{"compound": "La2AsS", "space_group": "P4/mmm", "method": "DFT (LDA)", "volume [Å³ per atom]": 26}
{"compound": "YInCO", "space_group": "P6_3mc", "method": "DFT-r2SCAN", "volume [Å³ per atom]": 16}
{"compound": "SrGaAlTe4", "space_group": "P4/nbm", "method": "DFT-PBEsol", "formation energy [eV per atom]": -0.8}
{"compound": "WRh2", "space_group": "Immm", "method": "MS-PBEl", "density of states within about 0.2 eV of the Fermi level [states/eV per atom]": 0.958, "mean Fermi velocity [10⁵ m/s]": 4.002}
{"compound": "Ta4N3", "space_group": "I4/mmm", "method": "DFT-r2SCAN", "volume [Å³ per atom]": 12}
{"compound": "HfCuZn", "space_group": "Immm", "method": "PET-OMAD-S (machine-learned potential)", "remark": "without LO-TO splitting", "highest zone-center phonon [cm⁻¹]": 231}
{"compound": "Al4P2AsSb", "space_group": "R3m", "method": "PET-OMat-S (machine-learned potential)", "elastic constant C44 [GPa]": 30.89, "Poisson's ratio (Hill average)": 0.273, "Vickers hardness (empirical estimate) [GPa]": 5.343, "longitudinal speed of sound in a polycrystal [km/s]": 5.932, "transverse speed of sound in a polycrystal [km/s]": 3.315, "elastic Debye temperature [K]": 382.9}
{"compound": "ordered Hf0.5Zr0.5B", "space_group": "Amm2", "method": "TASK", "density of states within about 0.2 eV of the Fermi level [states/eV per atom]": 0.485, "mean Fermi velocity [10⁵ m/s]": 4.612}
{"compound": "YPd2Sn", "space_group": "Fm-3m", "system": "at 10 GPa", "method": "DFT-HSE06", "density of states within about 0.2 eV of the Fermi level [states/eV per atom]": 0.392, "mean Fermi velocity [10⁵ m/s]": 6.236}
{"compound": "RbIn2ClBr2", "space_group": "I4/mmm", "method": "DFT-PBEsol", "mean electronic relative permittivity": 5.117, "long-wavelength refractive index (mean over directions)": 2.262}
{"compound": "ordered Hf0.5Zr1.5Pd", "space_group": "P4mm", "method": "WC", "formation energy [eV per atom]": -0.5}
{"compound": "RuTeSe", "space_group": "Pmn2_1", "method": "PET-OMat-S (machine-learned potential)", "lowest optical phonon at the zone centre (negative if imaginary) [cm⁻¹]": 110.2, "mean lattice thermal conductivity at 300 K [W/(m K)]": 18.11, "mean lattice thermal conductivity at 300 K with a single isotope of each element [W/(m K)]": 20.30}
{"compound": "SnGe2SeTe2", "space_group": "P3m1", "method": "rVV10", "electron effective mass [electron masses]": 0.24}
{"compound": "Mg2Zn2S3Te", "space_group": "P3m1", "system": "lattice parameters set to Cd2Zn2S3Te values", "method": "r2SCANh", "calculated band gap [eV]": 1.1}
{"compound": "GdGaO3", "space_group": "R-3c", "method": "DFT-HSE06", "remark": "doubtful", "hole mass (harmonic mean over directions) [m_e]": 1.326}
{"compound": "BaBi2O4", "space_group": "C2/m", "system": "pressurized to 4.5 GPa", "method": "r2SCAN+D3(BJ)-ATM", "volume [Å³ per atom]": 17}